| Formula | Symmetry | Case | Functional | Remark | Surface energy [J/m²] | observed |
|---|---|---|---|---|---|---|
| HgZnSSe | P3m1 | (11-20) surface, 8.0 Å film | PET-OMAD-S (machine-learned potential) | - | 0.2 | - |
| HfZrN2 | C2/m | (010) surface, 8.1 Å film | DFT (PBE) | - | 2.7 | - |
| HfO2 | P42/nmc | (100) surface, 7.1 Å film | DFT (PBE) | - | 1.2 | - |
| ε-elemental iron (0001) surface | - | film thickness 7.7 Å | LDA (VWN) | doubtful: it includes the strain energy of another functional's geometry | 3.6 | Fe (Im-3m): mean surface energy = 2.1 J/m² (generally measured just below the melting point) |
| monoclinic copper germanium sulphide (010) surface | - | film thickness 5.6 Å | PET-MAD-S 1.6 (machine-learned potential) | doubtful | 0.5 | - |
| full-Heusler LiIrGa2 (110) surface | - | film thickness 8.5 Å | optB86b-vdW | doubtful: it includes the strain energy of another functional's geometry | 1.2 | - |
| ZnGeN2 | R3m | (11-20) surface, 6.4 Å film | DFT (PBE) | - | 1.1 | - |
| GdYGe2 | Amm2 | (010) surface, 4.3 Å film | DFT-LDA | doubtful: it includes the strain energy of another functional's geometry | 1.9 | - |
| zirconium(III) nitride (10-10) surface | P63/mmc | film thickness 8.2 Å | DFT (PBEsol) | - | 1.8 | - |
| ditantalum pentoxide (010) surface | Pmmn | film thickness 13.1 Å | SevenNet-l3i5 (machine-learned potential) | - | 0.7 | - |
| PdNi3 (100) surface | Pmmn | film thickness 6.2 Å | DFT-LDA | doubtful: it includes the strain energy of another functional's geometry | 2.4 | - |
| PbCdSeTe (11-20) surface | R3m | film thickness 8.7 Å | PET-MAD-S 1.6 (machine-learned potential) | - | 0.2 | - |
| CoAuSe4 (010) surface | P21/c | film thickness 9.0 Å | r2SCAN meta-GGA | doubtful: it includes the strain energy of another functional's geometry | 0.4 | - |
| body-centered tetragonal zinc monoxide (100) surface | - | film thickness 11.0 Å | DFT-LDA | - | 1.1 | - |
| Al5P2As3 (100) surface | I-4m2 | film thickness 7.9 Å | PET-OMat-S (machine-learned potential) | - | 0.8 | - |
| PdAu4 (001) surface | C2/m | film thickness 18.0 Å | PET-OMat-S (machine-learned potential) | - | 0.9 | - |